[SevenNet-0 (machine-learned potential)] Co3Rh2(10-11) surface in R-3m, d_slab = 6.7 Å: E_surf = 2.2 J/m2